DFT results

With r²SCAN+rVV10 with HSE06 band edges, we obtain for the cubic TiN(100)/tetragonal ZnF<sub>2</sub>(100) contact (remark: this method failed a lab check: a barrier's change between two metals on one substrate) a barrier height Φ<sub>Bn</sub> of 0.215 eV and a barrier height Φ<sub>Bp</sub> of 5.94 eV.
Calculations on the body-centered cubic Na(111)/cubic CdF<sub>2</sub>(111) contact with r²SCAN+rVV10 with HSE06 band edges (remark: this method failed a lab check: a barrier's change between two metals on one substrate) yield a barrier height Φ<sub>Bn</sub> of -0.150 eV and a barrier height Φ<sub>Bp</sub> of 5.37 eV.
Calculations on the orthorhombic YGe<sub>3</sub>(010)/B1 LiF(100) contact with r²SCAN+rVV10 with HSE06 band edges (remark: this method failed a lab check: a barrier's change between two metals on one substrate) yield a barrier height Φ<sub>Bn</sub> of 3.23 eV and a barrier height Φ<sub>Bp</sub> of 8.62 eV.
Calculations on the face-centered cubic Al(111)/orthorhombic PbO(100) contact with r²SCAN+rVV10 with HSE06 band edges (remark: this method failed a lab check: a barrier's change between two metals on one substrate) yield a barrier height Φ<sub>Bn</sub> of 0.934 eV and a barrier height Φ<sub>Bp</sub> of 1.97 eV.
With r²SCAN+rVV10 with HSE06 band edges, we obtain for C2/m TaSb2(001) on R-3c Al2O3(01-12) (remark: this method failed a lab check: a barrier's change between two metals on one substrate) a barrier height Φ<sub>Bn</sub> of 3.49 eV and a barrier height Φ<sub>Bp</sub> of 4.71 eV.
Calculations on the La/AlSb(001) interface with r²SCAN with HSE06 band edges (remark: this method failed a lab check: a barrier's change between two contacts on one III–V crystal; this method failed a lab check: a barrier's change between two nitrides or other such compounds on Si or Ge) yield a barrier height Φ<sub>Bn</sub> of 0.433 eV and a barrier height Φ<sub>Bp</sub> of 1.14 eV.
With r²SCAN+rVV10 with HSE06 band edges, we obtain for the Cu(110)–PtTe<sub>2</sub> monolayer interface (remark: this method failed a lab check: a barrier's change between two contacts, against spectra) a barrier height Φ<sub>Bn</sub> of 0.700 eV and a barrier height Φ<sub>Bp</sub> of -0.0493 eV.
Calculations on NiSi on InAs(110) with r²SCAN with HSE06 band edges (remark: this method failed a lab check: a barrier's change between two contacts on one III–V crystal; this method failed a lab check: a barrier's change between two nitrides or other such compounds on Si or Ge) yield a barrier height Φ<sub>Bn</sub> of -0.475 eV and a barrier height Φ<sub>Bp</sub> of 0.724 eV.
Calculations on the ε-Ni<sub>3</sub>N(0001)/B3 AlSb(111)A contact, coincidence cell 3 with r²SCAN+rVV10 with HSE06 band edges (remark: this method failed a lab check: a barrier's change between two metals on one substrate) yield a barrier height Φ<sub>Bn</sub> of 0.758 eV and a barrier height Φ<sub>Bp</sub> of 0.796 eV.
With r²SCAN+rVV10 with HSE06 band edges, we obtain for P63/mmc Mg(0001) on F-43m ZnS(110) (remark: this method failed a lab check: a barrier's change between two metals on one substrate) a barrier height Φ<sub>Bn</sub> of 1.20 eV and a barrier height Φ<sub>Bp</sub> of 2.21 eV. Measurements on Mg on ZnS find a Schottky barrier for electrons of 0.82 eV (300 K, n-type; average where reported values spread).
With r²SCAN+rVV10 with HSE06 band edges, we obtain for the Ti(0001)–WSSe monolayer (S side down) interface (remark: the sheet didn't stay whole; this method failed a lab check: a barrier's change between two contacts, against spectra) a barrier height Φ<sub>Bn</sub> of 0.744 eV and a barrier height Φ<sub>Bp</sub> of 1.19 eV.
With r²SCAN+rVV10 with HSE06 band edges, we obtain for the hexagonal MgB<sub>2</sub>(10-10)/orthorhombic SrZrO<sub>3</sub>(001) contact (remark: this method failed a lab check: a barrier's change between two metals on one substrate) a barrier height Φ<sub>Bn</sub> of 1.56 eV and a barrier height Φ<sub>Bp</sub> of 3.74 eV.
Calculations on the Cu3Au-type NbIr<sub>3</sub>(110)/tetragonal SnO<sub>2</sub>(110) contact with r²SCAN+rVV10 with HSE06 band edges (remark: this method failed a lab check: a barrier's change between two metals on one substrate) yield a barrier height Φ<sub>Bn</sub> of -0.0411 eV and a barrier height Φ<sub>Bp</sub> of 2.89 eV.
With r²SCAN+rVV10 with HSE06 band edges, we obtain for the trigonal Ag<sub>2</sub>F(01-11)/monoclinic ZrS<sub>3</sub>(001) contact (remark: this method failed a lab check: a barrier's change between two metals on one substrate) a barrier height Φ<sub>Bn</sub> of 0.115 eV and a barrier height Φ<sub>Bp</sub> of 1.85 eV.
With r²SCAN+rVV10 with HSE06 band edges, we obtain for the bcc Cr(110)/cubic SrS(100) contact, coincidence cell 2 (remark: this method failed a lab check: a barrier's change between two metals on one substrate) a barrier height Φ<sub>Bn</sub> of 0.0718 eV and a barrier height Φ<sub>Bp</sub> of 3.34 eV.
Calculations on Fm-3m TiN(100) on I-43d Bi4Ge3O12(110) with r²SCAN+rVV10 with HSE06 band edges (remark: this method failed a lab check: a barrier's change between two metals on one substrate) yield a barrier height Φ<sub>Bn</sub> of 1.77 eV and a barrier height Φ<sub>Bp</sub> of 2.81 eV.
Calculations on W on CdTe(001) with r²SCAN with HSE06 band edges (remark: this method failed a lab check: a barrier's change between two contacts on one III–V crystal; this method failed a lab check: a barrier's change between two nitrides or other such compounds on Si or Ge) yield a barrier height Φ<sub>Bn</sub> of 0.701 eV and a barrier height Φ<sub>Bp</sub> of 0.542 eV. In experiments on W on CdTe, the Schottky barrier for holes is 1.05 eV.
With r²SCAN with HSE06 band edges, we obtain for the VN/ZnS(110) interface (remark: this method failed a lab check: a barrier's change between two contacts on one III–V crystal; this method failed a lab check: a barrier's change between two nitrides or other such compounds on Si or Ge) a barrier height Φ<sub>Bn</sub> of 1.39 eV and a barrier height Φ<sub>Bp</sub> of 1.97 eV.
Calculations on monolayer WSi2N4 on Ti3C2Cl2 with r²SCAN+rVV10 with HSE06 band edges (remark: this method failed a lab check: a barrier's change between two contacts, against spectra) yield a barrier height Φ<sub>Bn</sub> of 1.88 eV and a barrier height Φ<sub>Bp</sub> of 0.818 eV.
Calculations on the hexagonal WC(10-10)/cubic GaSb(110) contact, coincidence cell 2 with r²SCAN+rVV10 with HSE06 band edges (remark: this method failed a lab check: a barrier's change between two metals on one substrate) yield a barrier height Φ<sub>Bn</sub> of 0.134 eV and a barrier height Φ<sub>Bp</sub> of 0.480 eV.
Calculations on the face-centered cubic Au(100)/tetragonal Ba<sub>2</sub>PbO<sub>4</sub>(001) contact with r²SCAN+rVV10 with HSE06 band edges (remark: this method failed a lab check: a barrier's change between two metals on one substrate) yield a barrier height Φ<sub>Bn</sub> of 0.215 eV and a barrier height Φ<sub>Bp</sub> of 2.19 eV.
Calculations on monolayer WSi2N4 on graphite with r²SCAN+rVV10 with HSE06 band edges (remark: this method failed a lab check: a barrier's change between two contacts, against spectra) yield a barrier height Φ<sub>Bn</sub> of 1.60 eV and a barrier height Φ<sub>Bp</sub> of 1.10 eV.
With r²SCAN+rVV10 with HSE06 band edges, we obtain for the body-centered cubic Na(111)/cubic Si(111) contact (remark: this method failed a lab check: a barrier's change between two metals on one substrate) a barrier height Φ<sub>Bn</sub> of 0.903 eV and a barrier height Φ<sub>Bp</sub> of 0.213 eV. In experiments on Na on Si, the Schottky barrier for electrons is 0.43 eV (300 K, n-type).
With r²SCAN+rVV10 with HSE06 band edges, we obtain for Fm-3m LaBi(100) on P42/mnm SnO2(100), fit 2 (remark: this method failed a lab check: a barrier's change between two metals on one substrate) a barrier height Φ<sub>Bn</sub> of -0.264 eV and a barrier height Φ<sub>Bp</sub> of 3.12 eV.
With r²SCAN+rVV10 with HSE06 band edges, we obtain for the cubic HfC(100)/tetragonal RuIn<sub>3</sub>(100) contact (remark: this method failed a lab check: a barrier's change between two metals on one substrate) a barrier height Φ<sub>Bn</sub> of 0.257 eV and a barrier height Φ<sub>Bp</sub> of 0.303 eV.
Calculations on the cubic ScAs(100)/cubic MnO(100) contact with r²SCAN+rVV10 with HSE06 band edges (remark: this method failed a lab check: a barrier's change between two metals on one substrate) yield a barrier height Φ<sub>Bn</sub> of 1.52 eV and a barrier height Φ<sub>Bp</sub> of 1.49 eV.
Calculations on the tetragonal TiAl(110)/cubic CaS(100) contact with r²SCAN+rVV10 with HSE06 band edges (remark: this method failed a lab check: a barrier's change between two metals on one substrate) yield a barrier height Φ<sub>Bn</sub> of 0.716 eV and a barrier height Φ<sub>Bp</sub> of 2.68 eV.
With r²SCAN+rVV10 with HSE06 band edges, we obtain for the BeAl<sub>2</sub>O<sub>4</sub>(100)–Ta(110) interface a barrier height Φ<sub>Bn</sub> of 4.19 eV.
Calculations on the tetragonal HfH<sub>2</sub>(101)/cubic BeS(110) contact with r²SCAN+rVV10 with HSE06 band edges (remark: this method failed a lab check: a barrier's change between two metals on one substrate) yield a barrier height Φ<sub>Bn</sub> of 1.39 eV and a barrier height Φ<sub>Bp</sub> of 2.69 eV.
With r²SCAN+rVV10 with HSE06 band edges, we obtain for Cmcm TiSi2(001) on P3121 BaZnO2(10-10) (remark: this method failed a lab check: a barrier's change between two metals on one substrate) a barrier height Φ<sub>Bn</sub> of 1.67 eV and a barrier height Φ<sub>Bp</sub> of 2.31 eV.
With r²SCAN+rVV10 with HSE06 band edges, we obtain for the cubic YZn(110)/monoclinic Bi<sub>2</sub>Se<sub>3</sub>O<sub>10</sub>(110) contact (remark: this method failed a lab check: a barrier's change between two metals on one substrate) a barrier height Φ<sub>Bn</sub> of 0.429 eV and a barrier height Φ<sub>Bp</sub> of 4.26 eV.
Calculations on the hexagonal Mg(10-10)/orthorhombic AlGaN<sub>2</sub>(010) [wurtzite (10-10)] contact, coincidence cell 3 with r²SCAN+rVV10 with HSE06 band edges (remark: this method failed a lab check: a barrier's change between two metals on one substrate) yield a barrier height Φ<sub>Bn</sub> of 2.17 eV and a barrier height Φ<sub>Bp</sub> of 2.22 eV.